DFT results

amorphous SiO2 with 4.1 OH per nm², Ta atom (bonded to 5 F, and to O of the surface) of intact adsorbed TaF5, coverage 0.69 per nm²
functional: r²SCAN ΔSCF on r²SCAN+rVV10 geometries
remark: its lab check passed, but had no case like this; one small patch, and a learned potential made the glass; the surface is metastable, as it has a lower form; its calibration, in a metal, may not carry over; less sure for a transition metal in a compound
Ta 4f7/2 XPS peak position on a binding-energy scale zeroed at the adsorbate-free surface's vacuum level and calibrated with one measured line: 34.57 eV

ferroelectric orthorhombic zirconium dioxide, niobium incorporated on the zirconium sublattice, each chemical potential set to the energy per atom of the pure element
functional: r²SCAN with HSE06 band edges
remark: not checked against measurements
formation energy (E_F = E_g/2): 2.12 eV
stable charge state q at midgap E_F: 1 e

amorphous InGaZnO4 quenched at 270 K/ps, mean spectrum of 8 random O atoms, pristine structure from quench run 1, 1 eV line broadening, absolute energy scale set by the measured peak of ZnO
functional: LAK with a full core hole on r²SCAN geometries
remark: such values missed their lab check; a learned potential made the glass
X-ray absorption onset E_onset at the O K edge (0.25 Mb criterion): 531.93 eV
center of mass of the O K-edge XAS spectrum between 528 and 548 eV: 538.41 eV
energy of the absorption maximum in the single-peaked O K-edge spectrum: 534.4 eV

bare amorphous HfO2, etch step *HfBr3 + HBr(g) → *HfBr3-Br + H (on 1 O) (HBr splitting its H-Br bond; once the site has reacted with 3 HBr), 1.19 nm² cell
functional: RPBE//r²SCAN+rVV10
remark: not checked against measurements; a higher saddle may lie on the way; a lower path may exist; a surface atom is also pulled from its site; one patch of a glass that a learned potential made; other bonds change too; the product isn't quite the equation's; the saddle covers only a later part of the step; the saddle covers only part of the step; the saddle may be that of another motion
transition-state energy relative to the final state, E_TS − E_FS: 0.24 eV